Computed values

| Crystal | System | Functional | Remark | Result |
|---|---|---|---|---|
| freestanding (110)-oriented monoclinic HfO2 (P21/c) thin film with a thickness of 8 cation layers | NH groups replacing surface oxygen one for one, 3 per 38 Å² on each face | r²SCAN+rVV10 | not checked against measurements | spacing between cation layers 1 and 2 (counted from the surface, mean of both faces) 1.369 Å; spacing between cation layers 2 and 3 (counted from the surface, mean of both faces) 2.131 Å; spacing between cation layers 3 and 4 (counted from the surface, mean of both faces) 1.492 Å; spacing between cation layers 4 and 5 (counted from the surface, mean of both faces) 2.115 Å |
| a free-standing (001) film of 6 cation layers cut from polar orthorhombic (Pca21) Hf0.5Zr0.5O2 | polar axis c, Hf and Zr in alternate planes, with 4 H2O taken up on each face and 1 × (H⁺ taken off on the positive face and H⁺ added on the negative face) per 26 Å² cell | r²SCAN+rVV10 | not checked against measurements | spacing between cation layers 1 and 2 (counted from the polarization's positive face) 2.523 Å; spacing between cation layers 2 and 3 (counted from the polarization's positive face) 2.518 Å; spacing between cation layers 3 and 4 (counted from the polarization's positive face) 2.524 Å; spacing between cation layers 4 and 5 (counted from the polarization's positive face) 2.532 Å; spacing between cation layers 5 and 6 (counted from the polarization's positive face) 2.510 Å |
| a free-standing (111) film of 10 cation layers cut from polar orthorhombic (Pca21) ZrO2 | polar axis c, with 1 × (F⁻ added on the positive face and O replaced by F on the negative face) per 46 Å² cell | r²SCAN+rVV10 | not checked against measurements | spacing between cation layers 1 and 2 (counted from the polarization's positive face) 2.972 Å; spacing between cation layers 2 and 3 (counted from the polarization's positive face) 2.959 Å; spacing between cation layers 3 and 4 (counted from the polarization's positive face) 2.964 Å; spacing between cation layers 4 and 5 (counted from the polarization's positive face) 2.965 Å; spacing between cation layers 5 and 6 (counted from the polarization's positive face) 2.965 Å; spacing between cation layers 6 and 7 (counted from the polarization's positive face) 2.966 Å |
| a free-standing (10-10) film of 12 cation layers cut from α (corundum, R-3c) Al2O3 | indexed on a 4.8 × 4.8 × 13.0 Å cell, with 2 NH3 taken up on each face per 62 Å² cell | r²SCAN+rVV10 | not checked against measurements | spacing between cation layers 1 and 2 (counted from the surface, mean of both faces) 1.335 Å; spacing between cation layers 2 and 3 (counted from the surface, mean of both faces) 1.418 Å; spacing between cation layers 3 and 4 (counted from the surface, mean of both faces) 1.358 Å; spacing between cation layers 4 and 5 (counted from the surface, mean of both faces) 1.375 Å; spacing between cation layers 5 and 6 (counted from the surface, mean of both faces) 1.369 Å; spacing between cation layers 6 and 7 (counted from the surface, mean of both faces) 1.374 Å |
| a free-standing (112) film of 6 cation layers cut from anatase (I41/amd) TiO2 | with 3 HF taken up on each face per 29 Å² cell | r²SCAN+rVV10 | not checked against measurements | spacing between cation layers 1 and 2 (counted from the surface, mean of both faces) 2.330 Å; spacing between cation layers 2 and 3 (counted from the surface, mean of both faces) 2.339 Å; spacing between cation layers 3 and 4 (counted from the surface, mean of both faces) 2.331 Å |